Formula, System, Method, Remark, Result
"hydroxylated (101) surface of α-cristobalite SiO2, 4.9 OH nm⁻², all single silanols", "reaction O-MoCl4* + MeOH → O-MoCl3(OMe)* + HCl (co-reactant's ligand exchange; following O-H* + MoCl5 → O-MoCl4* + HCl; the grafted Mo is bonded to one O of the surface), 1.63 nm² cell", rev-vdW-DF2//r2SCAN+rVV10, not checked against measurements, "E_ads of the unreacted molecule (negative = bound) -1.06 eV; energy change on going from the separated reactants to the separated products 0.10 eV; reaction energy from separated reactants to separated products, best site found -0.46 eV; energy of reaction from isolated reactants to adsorbed products, before any product desorbs -0.45 eV; product desorption energy 0.55 eV"
H-terminated Si(100)-(2×1) with one H per dimer atom, "reaction Si-H* + GaMe3 → Si-GaMe2* + CH4 (ligand exchange on a hydrogen-ended surface), 1.18 nm² cell", ωB97M-V//r2SCAN+rVV10 with a CCSD(T) cluster correction, not checked against measurements, "E_ads of the unreacted molecule (negative = bound) -0.49 eV; energy change on going from the separated reactants to the separated products -0.92 eV; energy of reaction from isolated reactants to adsorbed products, before any product desorbs -1.11 eV; product desorption energy 0.19 eV"